Computed values

Compound; Symmetry; Case; Functional; Theoretical band gap [eV]; lab value
cubic Zn3CuTe4; P-43m; +2% biaxial strain in the (110) plane; r2SCAN+SOC; 0.00; -
tetragonal AlFe2; I4/mcm; -; HISS; 0.00; -
Hf2TiS5Se; Cm; +4.5% uniaxial strain along [100]; HSE06+D3(BJ); 1.06; -
La3YO4F4; I4mm; -; HSE06; 6.05; -
tetragonal CaBa3Se4; P4/mmm; -1.5% uniaxial strain along [110]; RS-DDH; 3.12; -
trigonal AlGaIn2P4; P3m1; -; HSE06; 1.55; Al0.25Ga0.25In0.5P (alloy, F-43m): band gap = 2.25 eV (disordered alloy, at direct-indirect crossover composition)
tetragonal ZnMgSe2; P-4m2; -; DD-PBE0; 2.98; -
hexagonal ZnRbP; P6_3/mmc; on the lattice of KZnP; r2SCANh; 1.75; -
tetragonal InSc2YN4; P4/mmm; -; mBJ; 1.34; -
tetragonal SnAg2BeS4; I-4; -; HSE06; 2.08; -
monoclinic AlGaZnS2O2; C2; -; B1WC; 2.59; -
orthorhombic Al3PdTaTi; Amm2; -; LDA; 0.00; -
Au4Ge4BiSb3; P3m1; -; PBEsol; 0.00; -
hexagonal AlTi2N; P6_3/mmc; -; HISS; 0.00; band gap = 0 eV (MAX phase, a metal, no gap)
rhombohedral WVO2; R-3m; -; HSE06; 0.00; -
trigonal SrGeV2O8; P-3; -; rSCAN; 3.58; -
MgZnSeS; P1; -; HSE06; 2.93; -
KNa2VO8; I-42m; -; DD-RSH-CAM; 6.07; -
monoclinic AlInAu2S2Se2; C2; -; M06-2X; 4.91; -
KYTe2; R3m; -; HSE06; 2.10; -
trigonal Sn2AgAuPd; P3m1; on the lattice of PdAuCuSn2; PBEsol; 0.00; -
orthorhombic W2TaHfSi2; Fmm2; -; HSE06; 0.00; -
monoclinic NiCu2SiO4; P2/m; +1.6% uniaxial strain along [001], other dimensions held; PBE0; 3.55; -
tetragonal Pd5ScAs; P4/mmm; -; HSE06; 0.00; -